First-principles data

## non-crystalline InGaZnO₄, O atom (bonded to 1 In, 1 Ga and 2 Zn; 2.76 Å from the defect) at an O vacancy (charge +2; the missing O was bonded to 1 In, 2 Ga and 1 Zn; nearest metals In at 2.3 Å, Zn at 2.3 Å, Ga at 2.4 Å, Ga at 2.7 Å and Ga at 2.9 Å)
HSE06 on r2SCAN geometries results
remark: such values missed their lab check; a learned potential made the glass; includes a lasting rearrangement of the glass
¹⁷O quadrupolar coupling constant C_Q: 1.49 MHz